{"formula": "wurtzite OZn", "case": "Li–vacancy complex (Li_Zn–V_Zn), charge -1, spin 1, about C1 symmetry, nucleus: Zn with 4 O at 1.90 to 2.02 Å, 3.92 Å from the atom with the most spin", "xc": "PBEsol on HSE06 geometries", "quadrupole coupling eQVzz/h of ⁶⁷Zn [MHz]": 16.4, "net spin on the atom (in its Voronoi cell) [electrons]": 0.015}